Q: What does transition-state theory on HSE06-D3(BJ)//r2SCAN+rVV10 with a ωB97M-V cluster correction give for the etch step F2(g) → F (on a further Ge) + F (on a further Si), with the surface's Ge-Si parted (the first reaction of F2 near the Si-Ge back bond of (*Ge)SiF3; once the site has reacted with 2 F2) on Si0.5Ge0.5(100)-(2×1), with one F on each dimer atom (at a site where one Ge atom starts bonded to Si at 2.36, Ge at 2.43, Ge at 2.44, Ge at 2.45 Å, 1.22 nm² cell) (remark: r2SCAN+rVV10 missed its lab check on barriers; another bond may react more easily; one random arrangement of the alloy; the saddle may be that of another motion)?
A: The log10 of the rate in s⁻¹ at which a free site reacts over the barrier with the gas at 1 Torr, 25 °C is 2.5, the log10 of the rate in s⁻¹ at which a free site reacts over the barrier with the gas at 1 Torr, 250 °C is 2.9 and the log10 of the rate in s⁻¹ at which a free site reacts over the barrier with the gas at 1 Torr, 600 °C is 3.2.

Task: estimate the r²SCAN result for bcc Mo(110) with one adsorbed Mo atom per cell (112 Å² surface cell) (remark: not checked against measurements).
Answer: share of surface-reflected electrons that conserve k∥ 0.64 and fraction of electrons undergoing interband reflection 0.25

Q: What does r2SCAN+rVV10 give for a surface Si atom (bonded to 3 N, and to O of the adsorbate; 1.5 Å below the adsorbate-free surface's top heavy atom) beside reacted W(CO)6 (turned into C6H2NO6W (with NH2 from the slab, on Si)) on β-Si$_{3}$N$_{4}$(0001) slab terminated by 6.0 NH$_{2}$ and 6.0 NH per square nanometer of surface (at a coverage of 0.67/nm²) (remark: other products may be lower)?
A: The min. Si-N bond distance is 1.70 Å, the maximum Si–N bond length is 1.71 Å and the d(Si–O_ads) is 1.71 Å.

Q: What does DD-r2SCAN give for a ruthenium-on-zirconium substitution (Ru$_\text{Zr}$) in m-zirconium oxide (spin magnetic moments of 3 and 2 μB in charge states +1 and 0, respectively) (remark: such values missed their lab check)?
A: The Franck–Condon relaxation energy in charge state +1 after a vertical transition from charge state 0 is 0.83 eV, the S (q = +1, from the q = 0 geometry) is 15, the effective phonon energy at charge +1, +1/0 configuration coordinate is 47 meV, the Franck–Condon relaxation energy in charge state 0 after a vertical transition from charge state +1 is 0.87 eV, the S (q = 0, from the q = +1 geometry) is 16 and the effective phonon energy at charge 0, +1/0 configuration coordinate is 48 meV.

Task: estimate the transition-state theory on PBEsol with r2SCAN+rVV10's prefactor result for an isolated W adatom on 1 ML pseudomorphic Mo/W(110) (remark: not checked against measurements; the added element's arrangement is assumed).
Answer: single-path hopping rate in the most favorable direction at 25 °C 0.35 s⁻¹, single-path hopping rate in the most favorable direction at 100 °C 120 s⁻¹, single-path hopping rate in the most favorable direction at 250 °C 95000 s⁻¹ and single-path hopping rate in the most favorable direction at 400 °C 3.8e+06 s⁻¹

Task: estimate the LAK result for substitutional N at the O site in amorphous Al$_{2}$O$_{3}$ between two Mo(110) electrodes (1.1 Å from the outermost atomic plane of the electrode at interface 1, coordinated by 1 Al and 3 Mo, 8.9×10¹³ cm⁻²) (remark: one site in one model; only its sign was checked against measurements).
Answer: Δφ$_{bn}$ (positive if EWF rises) -0.01 eV

Task: estimate the HSE06-D3(BJ)//r2SCAN+rVV10 result for the etch step H2O2(g) → OH (on its neighbour Si) + OH (on the site's own Si), with the surface's Si-Si (the named bond) parted, which frees SiF3(OH) (the first reaction of H2O2 near the Si-Si back bond of (*Si)SiF3; once the site has reacted with 2 HF) on Si(111) with one H bonded to every outermost Si atom (periodic surface cell, 1.15 nm² in area) (remark: not checked against measurements).
Answer: adsorption energy of the reactant in the initial state, negative when bound -0.24 eV and energy of the product relative to the separated reactants -5.48 eV

Task: estimate the LDA result for Hf$_{0.5}$Zr$_{0.5}$O$_{2}$:Al,Nb (12.5 and 12.5 cat%, respectively) in the monoclinic P21/c phase (zero external stress, random alloy modelled by one Hf$_{12}$Zr$_{12}$Al$_{4}$Nb$_{4}$O$_{64}$ SQS) (remark: not checked against measurements).
Answer: short lattice constant of the pseudocubic cell 5.004 Å, median of the three pseudocubic lattice parameters 5.056 Å and longest edge of the pseudocubic cell 5.221 Å